* potassium tantalate/BaTi0.75Ge0.25O3 interface (substrate: SrTiO3(001)): a dielectric-dependent hybrid+SOC (remark: this method failed a lab check: barrier for electrons) CBO (BaTi0.75Ge0.25O3 relative to KTaO3) 0.133 eV
* InP/In0.25Al0.6875Ga0.0625As on InP(001): HSE06+SOC CBO (In0.25Al0.6875Ga0.0625As relative to InP) 0.480 eV, VBO (InP relative to In0.25Al0.6875Ga0.0625As) -0.165 eV, theoretical energy gap of InP 1.384 eV, theoretical energy gap of In0.25Al0.6875Ga0.0625As 1.699 eV
* GaAs0.3125Sb0.6875/InP on InP(110): HSE06+SOC CBO (InP relative to GaAs0.3125Sb0.6875) -0.331 eV, VBO (GaAs0.3125Sb0.6875 relative to InP) 1.022 eV, theoretical energy gap of GaAs0.3125Sb0.6875 0.693 eV, theoretical energy gap of InP 1.384 eV
* aluminum arsenide/AlGaAs (Al content 31.25%) interface (substrate: In0.0625Al0.9375As(001)): HSE06+SOC CBO (Al0.3125Ga0.6875As relative to AlAs) 0.087 eV, VBO (AlAs relative to Al0.3125Ga0.6875As) -0.415 eV, theoretical energy gap of AlAs 1.953 eV, theoretical energy gap of Al0.3125Ga0.6875As 1.625 eV
* gallium arsenide/InAlAs (In content 6.25%) interface (substrate: GaAs(110)): HSE06+SOC CBO (In0.0625Al0.9375As relative to GaAs) 0.108 eV, VBO (GaAs relative to In0.0625Al0.9375As) 0.485 eV, theoretical energy gap of GaAs 1.304 eV, theoretical energy gap of In0.0625Al0.9375As 1.897 eV
* In0.625Al0.375As/InAs on InP(001): HSE06+SOC CBO (InAs relative to In0.625Al0.375As) -0.524 eV, VBO (In0.625Al0.375As relative to InAs) -0.306 eV, theoretical energy gap of In0.625Al0.375As 1.149 eV, theoretical energy gap of InAs 0.319 eV
* Al0.5Ga0.5As0.75P0.25/aluminum arsenide interface (substrate: GaAs(110)): HSE06+SOC CBO (AlAs relative to Al0.5Ga0.5As0.75P0.25) -0.194 eV, VBO (Al0.5Ga0.5As0.75P0.25 relative to AlAs) 0.200 eV, theoretical energy gap of Al0.5Ga0.5As0.75P0.25 1.962 eV, theoretical energy gap of AlAs 1.969 eV
* Ba0.5Pb0.5Hf0.75Ge0.25O3/CaHf0.75Sn0.25O3 on KTa0.75Nb0.25O3(001): a dielectric-dependent hybrid+SOC (remark: this method failed a lab check: barrier for electrons) CBO (CaHf0.75Sn0.25O3 relative to Ba0.5Pb0.5Hf0.75Ge0.25O3) 1.573 eV